Calculated properties

PBEsol on r²SCAN+rVV10 geometries run on freestanding (101)-oriented ZrO2 thin film 8 cation layers thick, cut from the ferroelectric orthorhombic Pca2_1 phase, polar axis [001], H2O-covered surfaces (2 H2O/37 Å² each) (remark: not checked against measurements; includes the effect of the field from its faces' net charge; it may have no barrier to the lower form; only metastable) finished: slab energy in excess of the bulk crystal and free H2O at 0 K, divided by the total area of both surfaces = 0.380 J m-2, energy above the monoclinic bulk (space group P21/c), with H2O referenced to the free molecule at 0 K = 162.3 meV per cation
one-shot HSE06 on r²SCAN+rVV10 orbitals and geometries run on freestanding (101)-oriented HfO2 thin film 8 cation layers thick, cut from the ferroelectric orthorhombic Pca2_1 phase, polar axis ∥ c, biaxial strain ε = +3%, uncapped (remark: not checked against measurements; includes the effect of the field from its faces' net charge; it may have no barrier to the lower form; only metastable) finished: slab excess energy over the equally strained bulk, divided by the combined area of both faces = 1.712 J m-2, ΔE vs. unstrained bulk m-phase (P21/c) = 649.4 meV per cation
HSE06 on r²SCAN+rVV10 geometries run on freestanding (001)-oriented Hf0.5Zr0.5O2 thin film 6 cation layers thick, cut from the ferroelectric orthorhombic Pca2_1 phase, polar axis c, Hf and Zr in alternate planes, at +1.5% biaxial strain, bare, faces named by its polarization as cut (remark: not checked against measurements; the film left that phase as it relaxed, and what it became depends on the search) finished: slab excess energy over the equally strained bulk, divided by the combined area of both faces = 1.418 J m-2, ΔE vs. unstrained bulk m-phase (P21/c) = 490.9 meV per cation, vacuum level difference between the polar faces (positive minus negative) = 0.00 eV